{"compound": "5-atom molybdenum nucleus on the clean monoclinic WO3(001) surface", "system": "putative global minimum, unreacted with the surface", "method": "PBEsol", "remark": "the same calculation in r2SCAN+rVV10 missed its lab check", "E_form per atom (vs. bulk metal) [eV]": 1.67, "E_bind per atom, free-atom reference (positive = stable) [eV]": 5.45}
{"compound": "a-In–Ga–Zn–O with cation ratio In:Ga:Zn = 3:1:1", "system": "O atom (neighbours Zn at 2.12 Å (which has 5 O), In at 2.12 Å (6 O), In at 2.13 Å (6 O), Zn at 2.14 Å (6 O)), defect-free quenched configuration #8, spectral broadening 1 eV, measured ZnO peak used as the energy calibration standard", "method": "LAK with a full core hole on r2SCAN geometries", "remark": "not checked against measurements; a learned potential made the glass", "peak absorption cross section at the oxygen K edge (1st peak out of 2) [Mb]": 0.82, "X-ray absorption cross-section σ at the 2nd of 2 O K-edge peaks [Mb]": 1.15}
{"compound": "Au", "space_group": "Fm-3m", "system": "dissolved Bi", "method": "r²SCAN", "remark": "this method missed its lab check on differences between solutes", "equilibrium activation enthalpy of vacancy-assisted diffusion, with its most stable site as the zero of energy [eV]": 0.67}
{"compound": "dissociation of adsorbed HCOOH into adsorbed COOH and H on Co(0001)", "method": "r2SCAN+rVV10//rev-vdW-DF2", "remark": "the same calculation in rev-vdW-DF2 missed its lab check; the barrier may be far too high, as the path may not begin at the reactant's lowest pose; the saddle is mainly another motion than the bond's breaking", "Ea from the adsorbed reactant [eV]": 0.27, "apparent activation energy relative to the gas-phase reactant [eV]": -0.52}
{"compound": "α-quartz SiO2", "space_group": "P3221", "system": "Hf on Si's site next to interstitial Na, charge 0, spin 1/2, about C1 symmetry, nucleus: Si with 4 O at 1.58 to 1.64 Å, 3.52 Å from the atom with the most spin", "method": "r2SCAN on HSE06 geometries", "remark": "this charge is never the stable one; the isotropic part lacks core polarization", "isotropic part of the ²⁹Si hyperfine tensor [MHz]": -9.84, "anisotropic ²⁹Si hyperfine constant b (A∥ = a + 2b) [MHz]": -0.79}
{"compound": "o-HfO2", "space_group": "Pca2_1", "system": "vacancy–fluorine defect pair (V_O–F_O), charge 0, spin 1/2, on the O site with 3 Hf at a mean 2.10 Å and the O site with 4 Hf at a mean 2.18 Å, about C1 symmetry, nucleus: Hf with 6 O at 2.03 to 2.23 Å, 3.35 Å from the atom with the most spin", "method": "HSE06", "remark": "hardly checked against measurements for such a metal; the electron may be partly the host's own; the orbital term is left out, and may be large; the isotropic part lacks core polarization", "A_iso(¹⁷⁷Hf) [MHz]": 68.2, "¹⁷⁷Hf dipolar HFC A_dip (A∥ = A_iso + 2A_dip) [MHz]": 5.96}
{"compound": "the reaction Ru(C2H5)Cl3* + H* → RuCl3* + C2H6* on Al/Ru-terminated RuAl(110)", "method": "optB88-vdW//rev-vdW-DF2", "remark": "the same calculation in rev-vdW-DF2 missed its lab check; the saddle is only one stage's, and another may be higher; DFT didn't follow the whole path", "ETS − EIS, with the reactants adsorbed separately as the initial state [eV]": 0.78}
{"compound": "a-In–Ga–Zn–O with cation ratio In:Ga:Zn = 5:1:3", "system": "In atom (neighbours O at 2.02, 2.07, 2.26 and 2.27 Å; H at 1.79 Å; nearest metal Zn at 3.31 Å; 1.79 Å from the defect) at an O vacancy holding two H (charge +2; as one H on metal and a hydroxyl; the missing O was bonded to 2 In, 1 Ga and 1 Zn; nearest metals In at 2.2 Å, Zn at 2.2 Å, In at 2.3 Å, Ga at 2.3 Å and In at 3.4 Å)", "method": "LAK ΔSCF on r2SCAN geometries", "remark": "not checked against measurements; a learned potential made the glass; without the cell's charged background, about 0.2 eV higher per unit of positive charge", "In 3d core-level binding energy shift relative to the In average in the defect-free film [eV]": 0.13}